Within HSE06, orthorhombic AlGa4PSb4(100) in Imm2 (6.4 Å thick film) is found to have a computed band gap of 0.4 eV.
monoclinic BiSbSTeSe in Cm was studied in HSE06@PBE, where its computed band gap equals 0.6 eV.